Calculated properties

When C14H10Br2N2 (space group No. 14) is calculated with r2SCAN+rVV10 shifted to the HSE06 gap, the Abbe number Vd is 8.4.
When C9H6N2O2S (space group P-1) is calculated with r2SCAN+rVV10 shifted to the HSE06 gap, the Abbe number Vd is 7.4.
When C9H7N3OS (space group No. 2) is calculated with r2SCAN+rVV10 shifted to the HSE06 gap, the Abbe number Vd is 7.4.
When PbPdF5 (space group C2/c) is calculated with r2SCAN shifted to the HSE06 gap, the Abbe number Vd is 5.6.
When RuK2O2F4 (space group No. 12) is calculated with r2SCAN shifted to the HSE06 gap, the Abbe number Vd is 18.
When C13H8Br2ClNO (space group No. 2) is calculated with r2SCAN+rVV10 shifted to the HSE06 gap, the Abbe number Vd is 5.5.
When C7H14N4OS (space group No. 2) is calculated with r2SCAN+rVV10 shifted to the HSE06 gap, the Abbe number Vd is 12.